Computed values

cubic Ta4Ru2N (Fd-3m) by r²SCAN -> ratio of absorption cross-section to particle volume for a small sphere suspended in water at wavelengths of 400 to 700 nm 12 μm²/μm³, ratio of absorption cross-section to particle volume for a small sphere suspended in water at wavelengths of 700 to 1350 nm 3.9 μm²/μm³
PrAlGe (I41md) by r²SCAN -> ratio of absorption cross-section to particle volume for a small sphere suspended in water at wavelengths of 400 to 700 nm 15 μm²/μm³, ratio of absorption cross-section to particle volume for a small sphere suspended in water at wavelengths of 700 to 1350 nm 5.0 μm²/μm³
orthorhombic ZnAl5 (Amm2) by r²SCAN -> ratio of absorption cross-section to particle volume for a small sphere suspended in water at wavelengths of 400 to 700 nm 1.7 μm²/μm³, ratio of absorption cross-section to particle volume for a small sphere suspended in water at wavelengths of 700 to 1350 nm 0.54 μm²/μm³
Ni4Ga3Si (R3) by r²SCAN -> ratio of absorption cross-section to particle volume for a small sphere suspended in water at wavelengths of 400 to 700 nm 13 μm²/μm³, ratio of absorption cross-section to particle volume for a small sphere suspended in water at wavelengths of 700 to 1350 nm 4.8 μm²/μm³
orthorhombic ZrTi3 (Pmmn) by r²SCAN -> ratio of absorption cross-section to particle volume for a small sphere suspended in water at wavelengths of 400 to 700 nm 12 μm²/μm³, ratio of absorption cross-section to particle volume for a small sphere suspended in water at wavelengths of 700 to 1350 nm 3.7 μm²/μm³
tetragonal Ba2Au4In2Al (I4/mmm) by r²SCAN -> ratio of absorption cross-section to particle volume for a small sphere suspended in water at wavelengths of 400 to 700 nm 26 μm²/μm³, ratio of absorption cross-section to particle volume for a small sphere suspended in water at wavelengths of 700 to 1350 nm 5.0 μm²/μm³
Rh4IrGa5 (P4/mmm) by r²SCAN -> ratio of absorption cross-section to particle volume for a small sphere suspended in water at wavelengths of 400 to 700 nm 15 μm²/μm³, ratio of absorption cross-section to particle volume for a small sphere suspended in water at wavelengths of 700 to 1350 nm 7.4 μm²/μm³
orthorhombic ErCoGe2 (Cmcm) by r²SCAN -> ratio of absorption cross-section to particle volume for a small sphere suspended in water at wavelengths of 400 to 700 nm 15 μm²/μm³, ratio of absorption cross-section to particle volume for a small sphere suspended in water at wavelengths of 700 to 1350 nm 8.1 μm²/μm³
tetragonal MgPd5Ag4 (P4/mmm) by r²SCAN -> ratio of absorption cross-section to particle volume for a small sphere suspended in water at wavelengths of 400 to 700 nm 22 μm²/μm³, ratio of absorption cross-section to particle volume for a small sphere suspended in water at wavelengths of 700 to 1350 nm 5.6 μm²/μm³
orthorhombic Ta3Cu (Cmmm) by r²SCAN -> ratio of absorption cross-section to particle volume for a small sphere suspended in water at wavelengths of 400 to 700 nm 17 μm²/μm³, ratio of absorption cross-section to particle volume for a small sphere suspended in water at wavelengths of 700 to 1350 nm 3.1 μm²/μm³
orthorhombic Ta3C (Pmmn) by r²SCAN -> ratio of absorption cross-section to particle volume for a small sphere suspended in water at wavelengths of 400 to 700 nm 12 μm²/μm³, ratio of absorption cross-section to particle volume for a small sphere suspended in water at wavelengths of 700 to 1350 nm 4.4 μm²/μm³
hexagonal ScNi3Zn2 (P6/mmm) by r²SCAN -> ratio of absorption cross-section to particle volume for a small sphere suspended in water at wavelengths of 400 to 700 nm 19 μm²/μm³, ratio of absorption cross-section to particle volume for a small sphere suspended in water at wavelengths of 700 to 1350 nm 3.7 μm²/μm³
MgVPt2 (P4/mmm) by r²SCAN -> ratio of absorption cross-section to particle volume for a small sphere suspended in water at wavelengths of 400 to 700 nm 15 μm²/μm³, ratio of absorption cross-section to particle volume for a small sphere suspended in water at wavelengths of 700 to 1350 nm 3.8 μm²/μm³
orthorhombic Sc3SiC (Cmcm) by r²SCAN -> ratio of absorption cross-section to particle volume for a small sphere suspended in water at wavelengths of 400 to 700 nm 16 μm²/μm³, ratio of absorption cross-section to particle volume for a small sphere suspended in water at wavelengths of 700 to 1350 nm 5.4 μm²/μm³
tetragonal Ca2Rh3IrSn4 (P-4m2) by r²SCAN -> ratio of absorption cross-section to particle volume for a small sphere suspended in water at wavelengths of 400 to 700 nm 27 μm²/μm³, ratio of absorption cross-section to particle volume for a small sphere suspended in water at wavelengths of 700 to 1350 nm 5.3 μm²/μm³
tetragonal Y2AuZn (P4/mmm) by r²SCAN -> ratio of absorption cross-section to particle volume for a small sphere suspended in water at wavelengths of 400 to 700 nm 22 μm²/μm³, ratio of absorption cross-section to particle volume for a small sphere suspended in water at wavelengths of 700 to 1350 nm 6.5 μm²/μm³
orthorhombic ScIrPtGa (Pmmm) by r²SCAN -> ratio of absorption cross-section to particle volume for a small sphere suspended in water at wavelengths of 400 to 700 nm 14 μm²/μm³, ratio of absorption cross-section to particle volume for a small sphere suspended in water at wavelengths of 700 to 1350 nm 5.5 μm²/μm³
monoclinic Mg2AgGa2Al2 (C2/m) by r²SCAN -> ratio of absorption cross-section to particle volume for a small sphere suspended in water at wavelengths of 400 to 700 nm 9.1 μm²/μm³, ratio of absorption cross-section to particle volume for a small sphere suspended in water at wavelengths of 700 to 1350 nm 3.4 μm²/μm³
tetragonal Fe4Rh (I4/mmm) by r²SCAN -> ratio of absorption cross-section to particle volume for a small sphere suspended in water at wavelengths of 400 to 700 nm 12 μm²/μm³, ratio of absorption cross-section to particle volume for a small sphere suspended in water at wavelengths of 700 to 1350 nm 5.4 μm²/μm³
monoclinic SrSn6Bi2 (C2/m) by r²SCAN+rVV10 -> ratio of absorption cross-section to particle volume for a small sphere suspended in water at wavelengths of 400 to 700 nm 11 μm²/μm³, ratio of absorption cross-section to particle volume for a small sphere suspended in water at wavelengths of 700 to 1350 nm 2.8 μm²/μm³
orthorhombic MoMn2B4 (Immm) by r²SCAN -> ratio of absorption cross-section to particle volume for a small sphere suspended in water at wavelengths of 400 to 700 nm 13 μm²/μm³, ratio of absorption cross-section to particle volume for a small sphere suspended in water at wavelengths of 700 to 1350 nm 5.0 μm²/μm³
orthorhombic CaNiZn (Imma) by r²SCAN -> ratio of absorption cross-section to particle volume for a small sphere suspended in water at wavelengths of 400 to 700 nm 23 μm²/μm³, ratio of absorption cross-section to particle volume for a small sphere suspended in water at wavelengths of 700 to 1350 nm 6.0 μm²/μm³
cubic TiPdAuIn (F-43m) by r²SCAN -> ratio of absorption cross-section to particle volume for a small sphere suspended in water at wavelengths of 400 to 700 nm 11 μm²/μm³, ratio of absorption cross-section to particle volume for a small sphere suspended in water at wavelengths of 700 to 1350 nm 8.0 μm²/μm³
Ta5W4Ir (P4/mmm) by r²SCAN -> ratio of absorption cross-section to particle volume for a small sphere suspended in water at wavelengths of 400 to 700 nm 14 μm²/μm³, ratio of absorption cross-section to particle volume for a small sphere suspended in water at wavelengths of 700 to 1350 nm 3.8 μm²/μm³